Crystal; Case; Method; Remark; ⁷¹Ga NMR quadrupolar coupling parameter C_Q [MHz]
amorphous indium-gallium oxide (1:5 In:Ga); "Ga atom (bonded to 5 O; 3.96 Å from the defect) at an O vacancy with one H 2.9 Å away (charge -1; as H on metal; the missing O was bonded to 4 Ga; the metals nearest to the vacant site are Ga at 1.4 Å, Ga at 1.5 Å, Ga at 2.4 Å, Ga at 3.5 Å and Ga at 3.8 Å)"; LAK on r²SCAN geometries; "such values missed their lab check; a learned potential made the glass; metals trap two of the electrons, and in HSE06 such forms are almost never as stable as charge +1"; -29.4